| Formula | Space group | Case | Method | Remark | Result |
|---|---|---|---|---|---|
| monoclinic Br9RbTi2 | P2/c | V_Br defect, 4g (0.29, 0.4, 0.45) | DD-RSH-CAM | - | (0/+1) defect level above the top of the valence band 1.72 eV; (0/+1) defect level below the bottom of the conduction band 2.18 eV |
| rhombohedral ordered CdSe0.25S0.75 | R3m | Nd_Cd defect, 3a (0, 0, 0.5), allowed μi giving the lowest defect ΔHf | r2SCAN+rVV10 with HSE06 band edges | - | defect formation energy with EF halfway between the VBM and CBM 0.65 eV |
| orthorhombic InMg2N4P | Pmn21 | (230) surface, MgIn (out of Mg4In2P2N4) termination above N, N, Mg3InP2N4 (out of Mg4In2P2N4) and N, from the bulk band edges | r²SCAN | - | CBM depth below vacuum 2.11 eV |
| orthorhombic B2Fe | Pnma | (100) surface, 2 B termination above Fe, from the bulk band edges | r²SCAN | - | CBM depth below vacuum 4.89 eV |
| monoclinic Ag2GeHgS4 | Pc | La_Hg defect | HSE06 | - | (0/+1) defect level above the top of the valence band 1.52 eV; (0/+1) defect level below the bottom of the conduction band 0.01 eV |
| Tb3CuSnS7 | P63 | N on S's site, site 2b at 1/3 2/3 0.81, in the growth that favours it most | r2SCAN with HSE06 band edges | further charges may be stable | formation energy in the 0 charge state with the Fermi level at the valence band maximum 2.93 eV; formation energy in the -1 charge state with the Fermi level at the valence band maximum 3.72 eV |
| monoclinic Ca5P8 | C2/m | (131) surface, P termination above P and Ca5P4, from the bulk band edges | HSE06 | - | ionization energy 4.69 eV |
| orthorhombic BeN2Si | - | (010) surface, BeN2Si termination above BeN2Si | r²SCAN | - | theoretical surface band gap 4.20 eV |
| rhombohedral BaGdO2 | R-3m | (0001) surface, a half layer of Ba termination above O | r²SCAN | - | work function φ 2.76 eV |
| SrTe3O8 | P42/m | F on O's site, site 8k at 0.19 0.59 0.19 | r2SCAN with HSE06 band edges | - | ZPL for capture of a valence-band hole (initial charge state -1) 2.01 eV; E_rel (h⁺ capture at q = -1) 1.04 eV; mean energy of the phonons coupled to hole capture by a centre of charge -1 54 meV; S (Huang–Rhys, lower bound) for h⁺ capture at q = -1 19.4; crossing-point barrier for nonradiative multiphonon hole capture by the center in charge state -1 0.22 eV; photoluminescence peak energy for radiative recombination of a valence-band hole with the defect in charge state -1 0.97 eV |
| Cu2SiS3 | Cmc21 | Cu on Si's site | HSE06 | - | ZPL energy for electron capture by the -1 charge state 1.62 eV; E_rel (e⁻ capture at q = -1) 0.10 eV; peak photon energy emitted if electron capture by the -1 charge state is radiative 1.52 eV; emission bandwidth at 300 K for electron capture by a center of charge -1 0.17 eV |
| Cr0.25V0.75B | Cmcm | randomly substituted solid solution | r²SCAN | - | average nearest-neighbor distance d(Cr–B) 2.22 angstrom; average nearest-neighbor distance d(V–B) 2.23 angstrom |
| tetragonal Bi2FeO6 | P42/mnm | (101) surface, FeO termination above O | r²SCAN | - | work function φ 6.63 eV |
| monoclinic Sc2Se3 | C2/m | As_Se defect, 8j site at (0.25, 0.34, 0.76) | DD-RSH-CAM | - | (+2/+3) defect level above the top of the valence band 0.20 eV; (+2/+3) defect level below the bottom of the conduction band 1.45 eV; (+1/+2) defect level above the top of the valence band 0.25 eV; (+1/+2) defect level below the bottom of the conduction band 1.39 eV; (0/+1) defect level above the top of the valence band 0.26 eV; (0/+1) defect level below the bottom of the conduction band 1.39 eV |
| hexagonal CaIn2P2 | P63/mmc | O_P defect | r2SCAN with HSE06 band edges | - | number of unpaired electrons per defect of charge +1 0.00; number of unpaired electrons per defect of charge -1 0.00; number of unpaired electrons per defect of charge -2 1; number of unpaired electrons per defect of charge -3 0.00 |
| monoclinic Ca3Pd7Si4 | C2/m | (112) surface, PdSi2 termination above Pd | r²SCAN | - | isotropic part of the surface stress tensor (positive for tension) 1.2 N/m |
| cubic Ba2O6PtZr | Fm-3m | N_O defect | r2SCAN with HSE06 band edges | - | ZPL for capture of a valence-band hole (initial charge state -1) 1.71 eV; E_rel (h⁺ capture at q = -1) 0.64 eV; mean energy of the phonons coupled to hole capture by a centre of charge -1 56 meV; S (Huang–Rhys, lower bound) for h⁺ capture at q = -1 11.5; crossing-point barrier for nonradiative multiphonon hole capture by the center in charge state -1 0.44 eV; photoluminescence peak energy for radiative recombination of a valence-band hole with the defect in charge state -1 1.07 eV |
| monoclinic AsCdGeP | Cc | Tm_Cd defect | r2SCAN with HSE06 band edges | further charges may be stable; 4f levels left out | (0/+1) defect level above the top of the valence band 1.02 eV; (0/+1) defect level below the bottom of the conduction band 0.01 eV |
| tetragonal Br6K2Sn | P4/mnc | (101) surface, Br termination above KBr | r2SCAN+rVV10 | - | isotropic part of the surface stress tensor (positive for tension) 0.0 N/m |
| rhombohedral Fe3Ge2V2 | R3m | (01-15) surface, V termination above Fe and Ge and, on the other side, Ge termination above Fe and V | r²SCAN | - | avg. surface energy γs 2.65 J/m2; mean tensile surface stress τ (in-plane average) 1.9 N/m |
| Sr2BN2F | Pnma | Sr vacancy, site 4c at 0.18 0.25 0.52 | HSE06 | - | (−2/−1) defect level above the top of the valence band 0.65 eV; (−2/−1) defect level below the bottom of the conduction band 3.09 eV |
| hexagonal Pd2Ge | P-62m | dilute As solute | r²SCAN | it replaces Ge | enthalpy of dissolution per solute atom at saturation -0.12 eV; volume change of the host lattice 1.0 Å³ per solute atom |
| tetragonal Cl4Np | I41/amd | (101) surface, Cl termination above Cl and 2 Cl | r2SCAN+rVV10 | - | outward shift δz of outer Cl atoms with respect to mid-slab 0.59 angstrom |
| orthorhombic LaZn4 | Cmcm | (101) surface, Zn termination above LaZn2 | r²SCAN | - | isotropic part of the surface stress tensor (positive for tension) 0.9 N/m |